DFT results

- LiNCO (space group Cmcm): PBEsol+D3(BJ) calculated energy gap 4.29 eV
- monoclinic ruthenium(VIII) oxide (RuO4) (space group C2/c, #15), at 6 GPa: BEEF-vdW (remark: without LO-TO splitting) maximum zone-center phonon frequency (no LO-TO splitting) 957 cm-1
- BaPt3 (space group R-3m), -4.5% uniaxial strain along [11-20]: HSE06 softest optical mode frequency at q = 0 (negative if unstable) 28.21 cm-1
- monoclinic CsRbHOI (space group Cm, #8): PBEsol softest optical mode frequency at q = 0 (negative if unstable) 25.25 cm-1, one-third of the trace of the high-frequency dielectric tensor 2.827, long-wavelength index of refraction (isotropic average) 1.681
- Pd9Ag2Au (space group P-3m1): LDA calculated energy gap 0.00 eV
- CuGa3Sb2Se2 (space group P-4m2): r²SCAN+D4 atomic volume 25.0 Å³/atom
- trigonal HfW4VN6 (hafnium tungsten vanadium nitride) (space group P3m1, #156): PBEsol (remark: not the ground state; doubtful; without LO-TO splitting) maximum zone-center phonon frequency (no LO-TO splitting) 612 cm-1
- trigonal RbSnAs (rubidium tin arsenide) (space group P3m1, #156): LDA elastic Debye temperature θD 197.0 K
- hexagonal Ir3Ni3Ge2Si (space group P-62m, #189): PBEsol atomic volume 12.6 Å³/atom
- trigonal bismuth selenide chloride (BiSeCl) (space group P3m1, #156): HSE06+D3 crystallographic density Dx 5.881 g/cc, mean NN distance 2.857 Å, lattice parameter a 4.098 Å, cell length c 6.278 Å, average distance from the Bi site to its 6 nearest neighbors 2.874 Å
- tetragonal BeLiVO4 (beryllium lithium vanadium oxide) (space group I-4, #82), +0.75% biaxial strain in the (100) plane: optB88-vdW strain energy 0.228 meV per atom, mean in-plane stress σ∥ (positive = tensile) 0.908 GPa
- TiWSi2C4 (space group P3m1): HSE06 (remark: without LO-TO splitting) maximum zone-center phonon frequency (no LO-TO splitting) 791 cm-1
- rhombohedral lithium indate (LiInO2) (space group R3m, #160): r2SCAN conduction-band effective mass 0.36 m0
- orthorhombic Cs2Rb2Br3I (space group Cmmm, #65): PBEsol conduction-band effective mass 0.36 m0
- wurtzite-kesterite AZTS: LDA atomic volume 21.7 Å³/atom
- hexagonal Au2Cu3In intermetallic (space group P-62m, #189): PBEsol softest optical mode frequency at q = 0 (negative if unstable) 78.69 cm-1
- orthorhombic InGa2AlSb4 (indium gallium aluminum antimonide) (space group Amm2, #38), -1% biaxial strain in the (100) plane: PBEsol atomic volume 29.8 Å³/atom
- ZrSi2C3 (space group Imm2), -3.6% biaxial strain in the (100) plane: B3LYP (remark: doubtful) calculated Eg (direct) 1.433 eV
- RuCd2 (space group P4/mmm), on the lattice of RuIn2: PBEsol (remark: doubtful) avg. Fermi velocity vF 4.178 10⁵ m/s
- HfSi3C4 (space group P-4m2): PBEsol conduction-band effective mass 0.38 m0
- orthorhombic Sr2HfTe4 (strontium hafnium telluride) (space group Pbam, #55): SevenNet-l3i5+D3(BJ) (machine-learned potential) atomic volume 33.7 Å³/atom
- MgGeP2 (space group P-4m2), -1% uniaxial strain along [100]: PBEsol on HSE06 bands+SOC directionally averaged electron mobility at room temperature 1057 cm²/(V s), electron mobility along the stress direction at room temperature 649.4 cm²/(V s), average μe perpendicular to the stress direction at room temperature 1261 cm²/(V s), μp at room temperature (isotropic average) 74.07 cm²/(V s), hole mobility parallel to the applied stress at room temperature 177.0 cm²/(V s), mean transverse hole mobility μh (⊥ loading axis, T = 300 K) 22.63 cm²/(V s)
- trigonal In5ScN6 (indium scandium nitride) (space group P31m, #157): PBEsol (remark: doubtful: two programs disagree under PBEsol) E_form -0.28 eV per atom
- cubic Ba4Po3Te (space group Pm-3m, #221): PBEsol conduction-band effective mass 0.34 m0
- wurtzite indium(III) antimonide (space group P6_3mc, #186), +5.4% shear strain between [1-100] and [0001]: rev-vdW-DF2 softest optical mode frequency at q = 0 (negative if unstable) 26.35 cm-1
- orthorhombic CaZr2TeO8 (space group Cmmm, #65), -3% biaxial strain in the (001) plane: HSEsol atomic volume 12.0 Å³/atom
- Ir5Pt (space group Cmmm), +2% biaxial strain in the (001) plane: r2SCAN electronic density of states near the Fermi level (within about 0.2 eV) 0.998 states/eV per atom, strain energy 20.52 meV per atom, mean in-plane stress σ∥ (positive = tensile) 10.99 GPa
- cubic CaLaAuGa intermetallic (space group F-43m, #216): MS-PBEl electronic density of states near the Fermi level (within about 0.2 eV) 0.605 states/eV per atom, avg. Fermi velocity vF 5.054 10⁵ m/s
- Mg8SeSTe6 (space group Pm): optB86b-vdW (remark: doubtful: it includes the strain energy of another functional's geometry) E_form -1.00 eV per atom
- monoclinic Ni2Ga2Si (nickel gallium silicide) (space group C2/m, #12): HSE06 calculated energy gap 0.00 eV
- trigonal RbScMnCl6 (rubidium scandium manganese chloride) (space group P312, #149): HSE06 (remark: without LO-TO splitting) maximum zone-center phonon frequency (no LO-TO splitting) 318 cm-1
- hexagonal CuInSn intermetallic (space group P6_3mc, #186): PET-OMat-S (machine-learned potential) arithmetic mean of the Voigt and Reuss shear moduli 14.46 GPa, Young's modulus E in the Hill approximation 39.70 GPa, C11 69.79 GPa, C12 49.28 GPa, C13 41.80 GPa, C33 65.41 GPa